First-principles data

formula; space group; system; functional; remark; theoretical VBM–CBM gap [eV]; lab value
trigonal ordered In0.25Ga0.75Se0.5S0.5; P3m1; +3% biaxial strain in the (0001) plane; HSE06@PBE; -; 1.00; -
hexagonal ordered BaSnSe1.5Te1.5; P-6m2; at 2 GPa; DFT (LDA); -; 0.00; -
triclinic WO3 (tungstic oxide); P1; -2.25% biaxial strain in the (001) plane; DFT-PBE; -; 2.69; unstrained WO3 (phase not stated): band gap = 2.8 eV (orthorhombic)
orthorhombic PbHg2ZnTe4; Pmm2; -; DFT-PBE; doubtful: the gap is so narrow that the bands may be crossed or inverted; 0.11; -
tetragonal ordered HgS0.8Te0.2; I-4m2; -; DFT-r2SCAN; -; 0.00; -
tetragonal ordered InCl0.75Br0.25; P4/mmm; at 3 GPa; optB88-vdW; -; 0.94; -
scotlandite (lead sulphite); -; +0.75% biaxial strain in the (010) plane; DFT-PBEsol; -; 3.25; -
orthorhombic tridymite (silicon(IV) oxide); C222_1; +1.5% uniaxial strain along [010]; DFT-PBEsol; -; 5.57; unstrained SiO2 (phase not stated): band gap = 9.0 eV (indirect)
monoclinic Ga2AlBAs4; Pm; at 1.5 GPa; HSE06@PBE; -; 1.19; -
Al2SeS; P-6m2; P-6m2 order with 0% unlike pairs; DFT-HSE06; -; 1.92; -
hexagonal GaAlBP3; P6_3mc; -; optB88-vdW; -; 0.00; -
Sr2NbSnO6; P4/mmm; at 12 GPa; r²SCAN+rVV10; -; 0.00; -
antifluorite disodium sulfide; -; -0.8% biaxial strain in the (001) plane; DFT-PBE; -; 2.50; -
rhombohedral ScInGa2O6; R3; -; DFT-PBE; -; 2.86; -
SnSi3Ge4; I-42m; -; HSE06@PBE; -; 0.94; -
trigonal ordered In0.25Ga0.75Se0.625S0.375; P3m1; at 0.5 GPa; PBE+D3(BJ); -; 0.77; -